{"compound": "O_i defect in amorphous In-Ga-Zn oxide, cation ratio In:Ga:Zn = 3:1:1", "system": "peroxo site, q = 0 geometry: d(O–Ga) = 1.97 Å, d(O–In) = 2.19 Å, d(O′–Zn) = 2.01 Å, d(O′–In) = 2.20 Å", "method": "HSE06 (relaxed in HSE06)", "remark": "a learned potential made the glass; not checked against measurements, and a related check on crystals missed; one site in one model", "transition level above valence band (0/-2) [eV]": 1.64}
{"compound": "amorphous oxide of Ga and Zn in the atomic ratio 1:5", "system": "O atom (bonded to 1 Ga and 3 Zn at 1.85 to 2.07 Å), defect-free, melt-quenched sample 2", "method": "r2SCAN with semicore states", "remark": "such values missed their lab check; a learned potential made the glass", "quadrupole coupling C_Q of ¹⁷O [MHz]": -3.38}
{"compound": "gas-phase ion-pair formation e⁻ + InMe2(StBu) → InMe2⁺ + StBu⁻ + e⁻", "method": "ωB97M-V//ωB97X-D3(BJ)", "remark": "not checked against measurements", "thermochemical threshold energy at 0 K [eV]": 7.00}
{"compound": "a-InGaZnO4 at a low density of 5.24 g/cm³", "system": "Zn atom (bonded to 4 O; 3.45 Å from the defect) at interstitial H (charge -1; as a hydroxyl; nearest metals Zn at 2.5 Å, Ga at 2.5 Å, In at 2.6 Å, In at 2.7 Å and Zn at 3.0 Å)", "method": "DFT-r2SCAN", "remark": "such values missed their lab check; a learned potential made the glass; metals trap two of the electrons, and in HSE06 such forms are almost never as stable as charge +1; includes a lasting rearrangement of the glass", "quadrupole coupling C_Q of ⁶⁷Zn [MHz]": 10.1, "field-gradient asymmetry η": 0.59}
{"compound": "hafnon (hafnium(IV) silicate)", "system": "V_O-V_O, charge -3, spin 1/2, about C1 symmetry, nucleus: O with 1 Si at 1.71 Å and 2 Hf at 2.08 to 2.17 Å, 3.76 Å from the atom with the most spin", "method": "r2SCAN on HSE06 geometries", "remark": "the sign means little, as η is near 1", "quadrupole coupling eQVzz/h of ¹⁷O [MHz]": 2.33}
{"compound": "amorphous oxide of Ga and Zn in the atomic ratio 1:2", "system": "O atom (bonded to 2 Ga and 1 Zn; to 3 Ga without the defect; 3.82 Å from the defect) at interstitial H (charge -1; as a hydroxyl; nearest metals Ga at 2.3 Å, Zn at 2.4 Å, Ga at 2.7 Å, Ga at 2.8 Å and Zn at 2.9 Å)", "method": "LAK on r2SCAN geometries", "remark": "such values missed their lab check; a learned potential made the glass; metals trap two of the electrons, and in HSE06 such forms are almost never as stable as charge +1", "quadrupole coupling C_Q of ¹⁷O [MHz]": 5.91}
{"compound": "SiCl* dissociation to Cl* and Si* on the Mo(110) surface", "method": "r2SCAN+rVV10//rev-vdW-DF2", "remark": "not checked against measurements", "reaction energy (each species adsorbed separately) [eV]": -0.90}
{"compound": "Ga in place of Zn at the 180° domain wall on (11-20) in wurtzite ZnO", "system": "the armchair inversion boundary, charge +1, one defect per 116 Å² of wall, wall moving held flat", "method": "r2SCAN on r2SCAN+rVV10 geometries", "remark": "not checked against measurements; uncorrected for its images' field, which can attract the wall", "barrier for the wall to step through the defect (easier direction) [eV]": 1.014, "barrier for the wall to step through the defect (harder direction) [eV]": 1.014, "highest overall climb for the wall to pass the defect (easier direction) [eV]": 1.033, "highest overall climb for the wall to pass the defect (harder direction) [eV]": 1.033}
{"compound": "hydroxylated (-111) surface of monoclinic ZrO2, with 4.5 bridging OH groups per nm²", "system": "tricarbonyl(trimethylenemethane)ruthenium adsorbed on a full inhibitor layer of trimethoxy(propyl)silane (bound by Si(nPr)(OMe)3 + H* → SiC5H13O2* + CH4O; 2.3 per nm²), less one molecule per cell,, cell footprint 1.33 nm²", "method": "transition-state theory on optB88-vdW//r2SCAN+rVV10", "remark": "not checked against measurements; with estimated vibrations", "Arrhenius activation energy of molecular desorption (250 °C) [eV]": 1.19, "log10 of the rate constant of molecular desorption in s⁻¹ (150 °C)": 2.7, "log10 of the rate constant of molecular desorption in s⁻¹ (250 °C)": 5.4, "log10 of the rate constant of molecular desorption in s⁻¹ (350 °C)": 7.2}
{"compound": "bare Pt(111)", "system": "reaction MoCl5 → MoCl4* + Cl* at a full inhibitor layer of acetylacetone (enol) (bound by Hacac → C5H7O2* + ½ H2; 2.4 per nm²), 1.67 nm² cell", "method": "r2SCAN+rVV10", "remark": "a surface atom is drawn up, over an unknown barrier; an unconfirmed saddle; the inhibitors move aside, over an unknown barrier", "Bader charge of the reacting Mo atom at the transition state [e]": 1.81, "Bader charge of the reacting Cl atom at the transition state [e]": -0.50}
{"compound": "non-crystalline In–Ga–Zn oxide with [In]:[Ga]:[Zn] = 1:4:1", "system": "Ga atom (bonded to 5 O at 1.89 to 2.01 Å), defect-free, melt-quenched sample 2", "method": "DFT-r2SCAN", "remark": "such values missed their lab check; a learned potential made the glass", "quadrupole coupling C_Q of ⁷¹Ga [MHz]": -17.8, "field-gradient asymmetry η": 0.49}
{"compound": "non-crystalline In–Ga–Zn oxide with [In]:[Ga]:[Zn] = 2:2:1", "system": "O atom (bonded to 4 In at 2.07 to 2.32 Å), defect-free, melt-quenched sample 4", "method": "HSE06 on r2SCAN geometries", "remark": "such values missed their lab check; a learned potential made the glass", "quadrupole coupling C_Q of ¹⁷O [MHz]": 3.27}